First-principles data

DFT-r2SCAN run on CdLaCsTe3 in Cmcm finished: shear modulus = 9 GPa, Young modulus = 23 GPa
r²SCAN+rVV10 run on AlCoFeTi in F-43m finished: shear modulus = 152 GPa, Young modulus = 368 GPa
DFT-r2SCAN run on BaSr2Sc6Zr6Sb6S3 in Pmmn finished: shear modulus = 37 GPa, Young modulus = 96 GPa
r²SCAN+rVV10 run on molybdite (molybdenum trioxide) finished: shear modulus = 60 GPa, Young modulus = 146 GPa
DFT-r2SCAN run on BeAg2SiS4 in I-4 finished: shear modulus = 23 GPa, Young modulus = 63 GPa
r²SCAN+rVV10 run on ordered RbTe0.5Se1.5 in P2_13 finished: shear modulus = 3 GPa, Young modulus = 8 GPa
r²SCAN+rVV10 run on Bi7RuO32N8 in P2 finished: shear modulus = 32 GPa, Young modulus = 82 GPa
r²SCAN+rVV10 run on PbBa3O in Imma finished: shear modulus = 26 GPa, Young modulus = 65 GPa
r²SCAN+rVV10 run on CrB2O6 in P2_1 finished: shear modulus = 41 GPa, Young modulus = 94 GPa
DFT-r2SCAN run on orthorhombic silver sulfate in Fddd finished: shear modulus = 11 GPa, Young modulus = 31 GPa
r²SCAN+rVV10 run on Cs2PbC14Bi6 in P-3 finished: shear modulus = 32 GPa, Young modulus = 81 GPa
DFT-PBEsol run on Ti2Ir2PtZn in C2/m finished: shear modulus = 102 GPa, Young modulus = 267 GPa
r²SCAN+rVV10 run on Hg8Mg2SeS9 in C2 finished: shear modulus = 18 GPa, Young modulus = 46 GPa
DFT-r2SCAN run on Pt6Cu2Zn in P-31m finished: shear modulus = 76 GPa, Young modulus = 205 GPa
DFT-r2SCAN run on Zn3MgLi4N4 in P-43m finished: shear modulus = 92 GPa, Young modulus = 221 GPa
DFT-r2SCAN run on Zn4O9As2 in P2_1/c finished: shear modulus = 40 GPa, Young modulus = 107 GPa
DFT-r2SCAN run on V3Zr2CsO12 in P2_13 finished: shear modulus = 37 GPa, Young modulus = 93 GPa
DFT-r2SCAN run on thallium(I) iodate (TlIO3) in R3m finished: shear modulus = 15 GPa, Young modulus = 37 GPa
r²SCAN+rVV10 run on cubic perovskite cesium calcium hydride finished: shear modulus = 22 GPa, Young modulus = 51 GPa
DFT-r2SCAN run on ScHf2Ti6N9 in R-3m finished: shear modulus = 186 GPa, Young modulus = 457 GPa
DFT-r2SCAN run on monoclinic double perovskite MoCaSr2O6 finished: shear modulus = 63 GPa, Young modulus = 162 GPa
DFT-r2SCAN run on Sn4PtIr3 in P2_1/c finished: shear modulus = 59 GPa, Young modulus = 158 GPa
DFT-r2SCAN run on Mg2Ti6C7 in Fm-3m finished: shear modulus = 105 GPa, Young modulus = 267 GPa
r²SCAN+rVV10 run on cesium zirconate (Cs2ZrO3) in Cmcm finished: shear modulus = 11 GPa, Young modulus = 29 GPa